Computed values

PBEsol predicts that polar o-HfO₂ with 3.12% of the cations replaced by Ba and 1.56% of the O sites left vacant as compensation ((111) film at -2% biaxial strain, one quasi-random Hf31BaO63 cell, uniform polarization reversal with oxygen crossing the cation planes, through Pbcm) (remark: not checked against measurements) has an activation barrier for ferroelectric switching of 138.3 meV per formula unit, an energy of the switched state relative to the initial state, with the dopant sites unchanged of -5.1 meV per formula unit and a half the switched polarization along c of 62.8 μC/cm².

r2SCAN predicts that the 12 O atoms (those within 4 Å of the defect) at an O vacancy holding one H (charge +1; as H on metal; the missing O was bonded to 3 In and 1 Ga; nearest metals In at 2.0 Å, In at 2.2 Å, In at 2.3 Å, Ga at 2.9 Å and In at 3.7 Å) in non-crystalline In-Ga oxide of metal composition In:Ga = 3:1 (remark: not checked against measurements; a learned potential made the glass; without the cell's charged background, about 0.2 eV higher per unit of positive charge) has a mean O 1s ΔBE (initial state, same atoms, defective minus defect-free) of 0.07 eV.

DD-PBE0 on r²SCAN geometries gives La interstitial in a-ZrO₂ (Fermi level at mid-gap) (remark: not checked against measurements; a learned potential made the glass; this method may prefer other sites) a most stable charge state of 3 e.

r2SCAN gives the Hᵢ defect in cubic boron arsenide (in the lowest form on its migration path) (remark: not checked against measurements) a lowest of the three principal elastic dipole components, charge +1, Fermi level pinned to the VBM (positive = lattice dilation) of 4.2 eV, a P_2 (principal elastic dipole components ordered P_1 ≤ P_2 ≤ P_3, positive = expansive), q = +1, E_F = E_VBM of 4.3 eV and a highest elastic dipole principal value for the defect with charge +1, Fermi level at the top of the valence band (expansion positive) of 13.4 eV.

rev-vdW-DF2//r²SCAN+rVV10 predicts that the etch step F2(g) → F (on a further Ge) + F (on its neighbour Ge and a further Ge), with the surface's Ge-Ge parted (the first reaction of F2 near the Si-Ge back bond of (*Ge)(*Si)SiF2; once the site has reacted with 1 F2) on Si₀.₅Ge₀.₅(100)(2×1) with one F per dimer atom (at a site where one Si atom starts bonded to F at 1.59, F at 1.59, Si at 2.34, Ge at 2.38 Å, 1.22 nm² cell) (remark: r2SCAN+rVV10 missed its lab check on barriers; another bond may react more easily; one random arrangement of the alloy; the saddle may be that of another motion) has an energy barrier from the adsorbed state of 0.05 eV, a transition-state energy vs. reactants at infinite separation of -0.09 eV, an energy barrier for the back reaction of 4.44 eV and a max_(i<j) (E_j − E_i) along the reaction path of 0.05 eV.

PBEsol predicts that lanthanum- and germanium-doped Pca2_1 ZrO₂ with the two dopants on 6.25% and 3.12% of the cation sites respectively and 1.56% of the O sites vacant for charge compensation (stress-free, one quasi-random Zr29La2GeO63 cell) (remark: not checked against measurements; uncertain, as one strain is very soft) has a B_H of 196 GPa and an isotropic aggregate shear modulus, (G_V + G_R)/2 of 79 GPa.

r2SCAN gives a free-standing [110] NW (diameter 1.25 nm) of niobium phosphide (NbP) in I4₁md (36 atoms per repeat, as Nb18P18, 300 K, current along the wire) (remark: not checked against measurements; partly reconstructed from the ideal cut; magnetic here, unlike the bulk, perhaps spuriously; functionals differ widely on its moments; its moments gain little, and may vanish with more k-points; the k-mesh may miscount a channel) a G_ball (ΔE_F = -0.2 eV) of 3.74 G₀, a G_ball (ΔE_F = -0.1 eV) of 3.26 G₀, a G_ball (ΔE_F = +0.1 eV) of 2.64 G₀ and a G_ball (ΔE_F = +0.2 eV) of 3.24 G₀.

LAK ΔSCF on r²SCAN geometries gives an O atom (neighbours Ga at 1.94 Å (which has 5 O), Zn at 2.01 Å (4 O), In at 2.06 Å (4 O); 2.79 Å from the defect) at an O vacancy (charge 0; the missing O was bonded to 1 Ga and 2 Zn; nearest metals Ga at 1.4 Å, Zn at 1.8 Å, Zn at 1.9 Å, Ga at 2.9 Å and Ga at 3.0 Å) in amorphous InGaZnO₄ generated with a cooling rate of 3 K/ps (remark: not checked against measurements; a learned potential made the glass) a core-electron binding energy shift ΔCEBE of O 1s from the O mean in the defect-free film of -0.81 eV.

r2SCAN gives β-Ga₂O₃:F (C2/m) with [F] = 1.6×10²¹ cm⁻³ (2.78% of the O sites) (periodic array of neutral dopants, site beside 3 Ga (1 of them tetrahedral), at the undoped r2SCAN lattice, site symmetry m, no spin-orbit coupling) (remark: not checked against measurements; another form is close in energy, and other methods may prefer it) a n/N_D of 1.

transition-state theory on ωB97M-V//r²SCAN+rVV10 with a CCSD(T) cluster correction gives the reaction O-H* + Si(nPr)(OMe)3 → O-Si(OMe)3* + C3H8 (first ligand exchange) on α-cristobalite SiO2(101) with 4.9 single silanols per nm² (1.63 nm² cell) (remark: r2SCAN+rVV10 missed its lab check on barriers; a higher saddle may lie on the way) a log10 k_ads→TS (k in s⁻¹) at 100 °C of -17.2, a log10 k_ads→TS (k in s⁻¹) at 200 °C of -11.0, a log10 k_ads→TS (k in s⁻¹) at 300 °C of -7.0 and a log10 k_ads→TS (k in s⁻¹) at 400 °C of -4.1.

LDA predicts that wurtzite AlN with B on 16.7% of the cation sites ((0001) film at -1% biaxial strain, one quasi-random Al40B8N48 cell) (remark: not checked against measurements) has a static dielectric constant perpendicular to c at fixed strain of 8.47 and a c-axis static dielectric constant, strain-clamped of 10.10.

B2GP-PLYP-D3(BJ)//ωB97X-D3(BJ) predicts that the gas-phase dissociative ionization e⁻ + iBu → CH3CH(CH)CH3⁺ (rearranged) + H + 2 e⁻ (parent molecule: isobutyl radical) (remark: not checked against measurements) has a thermochemical threshold at 0 K of 10.16 eV.